* Cu7Pt4Co (P2/m): r²SCAN+rVV10 calculated electronic band gap 0.00 eV
* ZnSc3N (R-3c), (10-10) surface, slab thickness = 3.5 Å: optB88-vdW calculated electronic band gap 0.00 eV
* ordered Cs2PbCl2I1.5Br0.5 (Amm2): WC calculated electronic band gap 2.41 eV
* PbNa2GeCl6 (R3): HSE06 hybrid DFT calculated electronic band gap 4.57 eV
* ZrTiTe6 (P-1): HSEsol calculated electronic band gap 0.00 eV
* CaZrSi2O7 (C2): DD-RSH-CAM calculated electronic band gap 8.60 eV
* ordered Ba0.5Sr0.25Ca0.25 (P4mm), (110) surface, slab thickness = 16.9 Å: HISS+SOC calculated electronic band gap 0.00 eV
* BaRu2As2, (101) film, about 8 Å thick (on the ordered crystal's own axes), with Bi for the outermost As: DFT (PBEsol) calculated electronic band gap 0.00 eV
* ordered GaP0.5As0.5 (Pca21): HSE06 hybrid DFT calculated electronic band gap 0.46 eV; vs experimental value: GaP0.5As0.5 (alloy, F-43m): band gap = 2.05 eV
* Zn3Pd4Mn (Pmmm): r²SCAN+SOC calculated electronic band gap 0.00 eV
* In2Se (P-3m1), (10-11) surface, 8.9 Å film: DFT (PBEsol) calculated electronic band gap 0.00 eV
* ordered Ba0.5Ca0.5 (P4/nmm), (100) surface, slab thickness = 7.0 Å: HSE06 hybrid DFT calculated electronic band gap 0.00 eV
* Hf2Zr2Nb3N7 (C2/m): HSE06 hybrid DFT calculated electronic band gap 0.00 eV
* NaCN4H3O (Pmma), 2D sheet, layer number N = 1: PBEsol+D3(BJ) calculated electronic band gap 5.18 eV
* TaNb6Co6 (R-3m), (10-11) surface, 8.4 Å film: HSE06 hybrid DFT calculated electronic band gap 0.00 eV
* ordered Cs0.5Rb0.5InO (Cm), (010) surface, slab thickness = 3.6 Å: HSE06 hybrid DFT (remark: doubtful: the cells may differ in a second way, such as a distortion that only some of them made, so their differences needn't come from the stated change) calculated electronic band gap 2.28 eV
* RhSrO4 (C2/c): HSE06 hybrid DFT calculated electronic band gap 1.22 eV
* SnAu2Ba (R-3m), (11-20) surface, slab thickness = 11.9 Å: HSE06 hybrid DFT calculated electronic band gap 0.00 eV
* PtNiO3 (R-3), (11-20) surface, slab thickness = 10.3 Å: AM05 (remark: not the ground state; doubtful: the gap is so narrow that the bands may be crossed or inverted) calculated electronic band gap 0.06 eV
* ZnO (I4/m), (110) surface, slab thickness = 5.8 Å: HSE06 hybrid DFT calculated electronic band gap 3.24 eV; vs experimental value: bulk ZnO (P63mc): band gap = 3.2 eV (bulk)
* Al3Cu (R-3m): r2SCAN meta-GGA calculated electronic band gap 0.00 eV
* Sn3In5AuCu3 (Cm): HSE06 hybrid DFT calculated electronic band gap 0.00 eV
* CuTeSe (P213), (110) surface, 8.9 Å film: rev-vdW-DF2 calculated electronic band gap 0.00 eV; vs experimental value: bulk CuTeSe (phase not stated): band gap = 0 eV (a metal, no gap)
* Ag2CaSiSe4 (I222): HSE06 hybrid DFT calculated electronic band gap 1.01 eV
* Au5Ba (P6/mmm), (10-10) surface, slab thickness = 8.0 Å: r²SCAN+rVV10 calculated electronic band gap 0.00 eV; vs experimental value: bulk Au5Ba (P6/mmm): band gap = 0 eV (a metal, no gap)
* ordered Ga0.6Al0.4P0.4Sb0.6 (Cm), (010) surface, slab thickness = 6.2 Å: N12-SX calculated electronic band gap 0.65 eV
* NbTa10 (C2/m), (001) surface, slab thickness = 7.1 Å: HSE06 hybrid DFT calculated electronic band gap 0.00 eV
* Cd4ZnSeTe4 (I-4m2): r²SCAN+SOC calculated electronic band gap 0.84 eV
* InZn4Y (Cmmm): r2SCAN meta-GGA calculated electronic band gap 0.00 eV
* AgCo4Ti3 (C2/m): PBEsol+DMFT calculated electronic band gap 0.00 eV
* GaNiZr (P-62m): r²SCAN+SOC calculated electronic band gap 0.00 eV
* RhSb3S8 (R-3m), 2D sheet, 2-layer stack: HSE06+D3(BJ) calculated electronic band gap 0.00 eV